When Ba5Nb2O9(O2) [C2/c] is calculated with r²SCAN with spin–orbit coupling, the hole-band spin splitting is 0.00 meV, the valence-band linear Rashba/Dresselhaus spin-splitting coefficient is 0.00 eV Å, the conduction-band spin splitting is 0.00 meV and the conduction-band spin-splitting coefficient α is 0.00 eV Å.
When Ba2 Bi2 Sr1 [Cmc21] is calculated with r²SCAN with spin–orbit coupling, the hole-band spin splitting is 7 meV, the valence-band linear Rashba/Dresselhaus spin-splitting coefficient is 0.27 eV Å, the conduction-band spin splitting is 0.00 meV and the conduction-band spin-splitting coefficient α is 0.20 eV Å.
We ran r²SCAN with spin–orbit coupling on Ag2 Ba1 Se6 Te2 [P-1] and found that its hole-band spin splitting is 0.00 meV, its valence-band linear Rashba/Dresselhaus spin-splitting coefficient is 0.00 eV Å, its conduction-band spin splitting is 0.00 meV and its conduction-band spin-splitting coefficient α is 0.00 eV Å.
We ran r²SCAN with spin–orbit coupling on C5H3NO5 [C2/c] and found that its hole-band spin splitting is 0.00 meV, its valence-band linear Rashba/Dresselhaus spin-splitting coefficient is 0.00 eV Å, its conduction-band spin splitting is 0.00 meV and its conduction-band spin-splitting coefficient α is 0.00 eV Å.
When K2 N1 O2 P1 [Cmcm] is calculated with r²SCAN with spin–orbit coupling, the hole-band spin splitting is 0.00 meV, the valence-band linear Rashba/Dresselhaus spin-splitting coefficient is 0.00 eV Å, the conduction-band spin splitting is 0.00 meV and the conduction-band spin-splitting coefficient α is 0.00 eV Å.
We ran r²SCAN with spin–orbit coupling on CaH2At2 [C2/m] and found that its hole-band spin splitting is 0.00 meV, its valence-band linear Rashba/Dresselhaus spin-splitting coefficient is 0.00 eV Å, its conduction-band spin splitting is 0.00 meV and its conduction-band spin-splitting coefficient α is 0.00 eV Å.
We ran r²SCAN with spin–orbit coupling on C14H18Cl2N2Pd [P-1] and found that its hole-band spin splitting is 0.00 meV, its valence-band linear Rashba/Dresselhaus spin-splitting coefficient is 0.00 eV Å, its conduction-band spin splitting is 0.00 meV and its conduction-band spin-splitting coefficient α is 0.00 eV Å.
When Ba1 Ca1 Si1 [P4/nmm] is calculated with r²SCAN with spin–orbit coupling, the hole-band spin splitting is 0.00 meV, the valence-band linear Rashba/Dresselhaus spin-splitting coefficient is 0.00 eV Å, the conduction-band spin splitting is 0.00 meV and the conduction-band spin-splitting coefficient α is 0.00 eV Å.